DFT results

Ba3Pd2Ge4, (110) film, about 8 Å thick (on the ordered crystal's own axes)
functional: DFT (r2SCAN)
near-Fermi-level density of states (DOS, window half-width ≈ 0.2 eV): 0.634 states/eV per atom

(010)-oriented Mg2HfZr3N6 surface (C2/m, #12), film thickness 9.5 Å
functional: DFT-PBEsol
near-Fermi-level density of states (DOS, window half-width ≈ 0.2 eV): 0.348 states/eV per atom

C14 Laves phase ScTc2 (P63/mmc), (10-10) surface, 13.5 Å film
functional: DFT (LDA)
near-Fermi-level density of states (DOS, window half-width ≈ 0.2 eV): 1.006 states/eV per atom

LiYbPb, (11-20)-oriented slab, ~10 Å thick, outermost Li replaced by Au
functional: DFT (r2SCAN)
remark: doubtful
near-Fermi-level density of states (DOS, window half-width ≈ 0.2 eV): 2.527 states/eV per atom

NbCuSn (Pnma), (010) surface, 5.8 Å film
functional: HSEsol+SOC
near-Fermi-level density of states (DOS, window half-width ≈ 0.2 eV): 0.372 states/eV per atom

TaNi4Al5 (P4/mmm, #123)
functional: SCAN+rVV10
near-Fermi-level density of states (DOS, window half-width ≈ 0.2 eV): 0.369 states/eV per atom

MgCu2In (Fm-3m), (110) surface, 6.6 Å film
functional: DFT (r2SCAN)
remark: doubtful
near-Fermi-level density of states (DOS, window half-width ≈ 0.2 eV): 0.398 states/eV per atom

(010)-oriented LiAg3Ru2O6 surface (C2/m, #12), film thickness 13.3 Å
functional: DFT (r2SCAN)
near-Fermi-level density of states (DOS, window half-width ≈ 0.2 eV): 0.286 states/eV per atom
spin polarization around the Fermi energy: -56.73 %
maximum spin magnetic moment on a single atom: 1.250 μ_B

PdAgSn4 (P4/mmm, #123)
functional: HISS
near-Fermi-level density of states (DOS, window half-width ≈ 0.2 eV): 0.317 states/eV per atom

MgYAu2 (P4/mmm), (110) surface, 9.6 Å film
functional: WC
remark: doubtful
near-Fermi-level density of states (DOS, window half-width ≈ 0.2 eV): 0.648 states/eV per atom

Zr4CSb2As, (11-20)-oriented slab, roughly 7 angstroms thick
functional: DFT-PBEsol
near-Fermi-level density of states (DOS, window half-width ≈ 0.2 eV): 0.641 states/eV per atom

Mg3Ga (P-6m2, #187)
functional: OFR2
near-Fermi-level density of states (DOS, window half-width ≈ 0.2 eV): 0.371 states/eV per atom